First-principles data

crystal, system, theory, result
the fifth intermediate in the aqueous cleavage of the Si-N bond of Si(NHSiH3)(NH2)2-NH2 (a cluster model of silicon nitride) by HF with HCl, "3 further explicit waters, etchant at 1 mol/L, its parts already together, associative path; at this point: adduct", B3LYP-D4/C-PCM, interatomic distance r(Si-N) for the bond to the departing group 1.935 Å; interatomic distance between Si and O in the new bond 1.659 Å; bond angle between the newly attached and departing groups 92 deg
the second intermediate in the aqueous cleavage of the Si-N bond of Si(NH2)3-NH2 (a cluster model of silicon nitride) by HF2⁻, "no further explicit waters, etchant at 1 mol/L, associative path; at this point: adduct", B3LYP-D4/C-PCM, interatomic distance r(Si-N) for the bond to the departing group 1.987 Å; interatomic distance between Si and F in the new bond 1.739 Å; bond angle between the newly attached and departing groups 180 deg
first intermediate in the cleavage of the Si–N bond of the SiCN cluster model SiF3-N(CH3)SiH3 by HF2⁻ in water, "3 further explicit waters, etchant at 1 mol/L, associative path; at this point: adduct", B3LYP-D4/C-PCM, interatomic distance r(Si-N) for the bond to the departing group 1.740 Å